DFT results

crystal	case	theory	remark	E$_{t}$ − E$_{V}$ (+2/+1, ML WSe$_{2}$) [eV]
O vacancy near the interface of amorphous Al$_{2}$O$_{3}$ on single-layer WSe$_{2}$	interface 2, depth 5.5 Å into a-Al$_{2}$O$_{3}$, 3 aluminum neighbors	HISS	one site in one model; one charge is only metastable; includes a wider rearrangement of the stack; an unsure charge correction; a lower structure may be missing; the same calculation in HSE06 missed its lab check	2.27